[HSE12s] zinc-blende InP (space group F-43m), (110) surface, 6.2 Å film: calculated energy band gap = 1.21 eV [expt.: bulk InP (F-43m): band gap = 1.34 eV (298 K)]
[PBEsol] Pt3Ni5GeSi3 (space group Pm), neutral platinum vacancy (10-fold site), 24-atom cell: near-Fermi-level density of states (DOS, window half-width ≈ 0.4 eV) = 0.288 states/eV per atom
[PBEsol] (001)-oriented anticotunnite dilithium oxide surface, 11.7 Å film: ionization energy = 3.83 eV
[PBEsol] (100)-oriented PdNiAu6 surface (space group I4/mmm), 10.1 Å film: average nearest-neighbor distance = 2.723 angstrom, geometric slab thickness excluding atomic radii = 8.093 angstrom, shortest interatomic distance = 2.585 angstrom